With r²SCAN, we obtain for Co2Ni3 in I4/mmm a net magnetic moment of 1.18 μB per atom. Calculations on Ge₃PtSc₄ in Pmm2 with r²SCAN yield a net magnetic moment of 0.00 μB per atom. Calculations on Rb2US4 in I4/mmm with r2SCAN+rVV10 yield a net magnetic moment of 0.00 μB per atom. With r²SCAN, we obtain for HLaRh in Cmcm a net magnetic moment of 0.00 μB per atom. With B3LYP, we obtain for Al₇BCu₈S₃₂Zn₁₆ in I-42m a net magnetic moment of 0.00 μB per atom. With r2SCAN+rVV10, we obtain for In₃₂P₃₁S in P-43m a net magnetic moment of 0.00 μB per atom. With r²SCAN, we obtain for Ge₃La₅ in P6₃/mcm a net magnetic moment of 0.33 μB per atom. With r²SCAN, we obtain for Co₂FeMn in P4/mmm a net magnetic moment of 2.27 μB per atom. With PBEsol, we obtain for CGaTi₆ in R-3 a net magnetic moment of 0.00 μB per atom. Calculations on Gd₂InNi₂ in Cmmm with r²SCAN yield a net magnetic moment of 0.00 μB per atom. With r2SCAN+rVV10, we obtain for copper(II) thiocyanate (Cu(SCN)₂) in P-1 a net magnetic moment of 0.00 μB per atom. Calculations on AlC₃₂Si₃₁V₆₄ in P-6m2 with r²SCAN yield a net magnetic moment of 0.00 μB per atom. With r2SCAN+rVV10, we obtain for cadmium orthosilicate (Cd₂SiO₄) in Fddd a net magnetic moment of 0.00 μB per atom. With r2SCAN+rVV10, we obtain for AgNdSn in P6₃mc (remark: 4f moments left out) a net magnetic moment of 0.00 μB per atom. With r2SCAN+rVV10, we obtain for Sc2Rh3Au3 in Pmmm a net magnetic moment of 0.00 μB per atom. With r²SCAN, we obtain for As₄Co₆Sc in P-6m2 a net magnetic moment of 0.00 μB per atom.